DFT results

PBEsol ΔSCF on r2SCAN+rVV10 geometries run on bare Pt(111), surface Pt atom (bonded to H and 9 Pt; level with the adsorbate-free surface's top heavy atom; one of 3 alike) beside the adsorbed product of the step Ru(dmbd)(CO)3 → C9H9O3Ru* + H* (Ru(dmbd)(CO)3 dissociates at a C-H bond of one of the diene's methyls; dmbd = 2,3-dimethylbutadiene), coverage 0.94 per nm² (remark: its lab check passed, but had no case like this; the program warned about the relaxation's electronic state; the product may have lower forms) finished: Pt 4f7/2 binding energy (referenced to the Fermi level, calibrated to one measured line) = 70.86 eV, ΔBE(Pt 4f7/2) vs. the substrate peak = -0.20 eV